Calculated properties

When BAs [P63/mmc] (+3% (0001) biaxial strain, out-of-plane dimension fixed) is calculated with GFN1-xTB (tight binding), the minimum optical phonon frequency ω_min at the Γ point (imaginary modes negative) is -164.4 cm^-1. When GeSi5C5Sn [Cm] is calculated with MACE-MPA-0 (machine-learned potential), the minimum optical phonon frequency ω_min at the Γ point (imaginary modes negative) is 106.3 cm^-1.